DFT results

Ag2ZnSnS3Te (Cm), Cm order with 67% unlike pairs by MS-PBEl (remark: doubtful: it includes the strain energy of another functional's geometry) → formation energy per atom -0.2 eV atom⁻¹
Al2STe2 (#44) by TPSS → formation energy per atom -0.6 eV atom⁻¹
InGa3PBi3 (#25) by SCAN+rVV10 (remark: doubtful: it includes the strain energy of another functional's geometry) → formation energy per atom 0.0 eV atom⁻¹
Cu4Ni (#139) by DFT-r2SCAN → formation energy per atom 0.0 eV atom⁻¹